Calculated properties

Q: What does PBEsol on rescaled r2SCAN geometries give for interstitial B in Mo2C [Pbcn] (under 1 bar each of B2H6 and H2, if no compound forms) (remark: not checked against measurements)?
A: The log10 of the solubility in B atoms per host atom (100 °C) is -2.7.